Computed values

Task: estimate the HSE06 hybrid DFT result for Nb₂SnC MAX phase (P6₃/mmc) (remark: not checked against measurements).
Answer: ρλ along the a axis at constant λ 10.0 ×10⁻¹⁶ Ω m², ρ₀λ product along c (constant mean free path approximation) 18.4 ×10⁻¹⁶ Ω m² and ρλ averaged over directions at constant λ 11.8 ×10⁻¹⁶ Ω m²

Task: estimate the DFT (PBEsol) result for LaPdSb₂ (P4/nmm) (DFT-r2SCAN optimised crystal structure) (remark: without dispersion, so weakly bound layers or chains may lie too far apart).
Answer: ρλ along the a axis at constant λ 13.2 ×10⁻¹⁶ Ω m², ρ₀λ product along c (constant mean free path approximation) 49.6 ×10⁻¹⁶ Ω m² and ρλ product (constant mean free path, from the direction-averaged conductivity) 17.5 ×10⁻¹⁶ Ω m²

Q: What does r2SCAN meta-GGA give for Pd₂In₃ (P3̄m1) (remark: not checked against measurements)?
A: The ρλ along the a axis at constant λ is 13.2 ×10⁻¹⁶ Ω m², the ρ₀λ product along c (constant mean free path approximation) is 19.5 ×10⁻¹⁶ Ω m² and the ρλ averaged over directions at constant λ is 14.8 ×10⁻¹⁶ Ω m².

Task: estimate the HSE06 hybrid DFT result for Hf₅Pd₉P₇ (Amm2) (r2SCAN-optimized geometry with lattice parameters a < c < b).
Answer: ρλ along the a axis at constant λ 37.6 ×10⁻¹⁶ Ω m², ρ₀λ product along b (constant mean free path approximation) 93.3 ×10⁻¹⁶ Ω m², ρ₀λ product along c (constant mean free path approximation) 47.3 ×10⁻¹⁶ Ω m² and ρλ product (constant mean free path, from the direction-averaged conductivity) 51.4 ×10⁻¹⁶ Ω m²